- MgTiIrPt in I-4m2: PBEsol (remark: doubtful: the average over energy may be far from the value at the Fermi level itself, and can even change the other way) density of states within about 0.4 eV of the Fermi level 0.369 states/eV per atom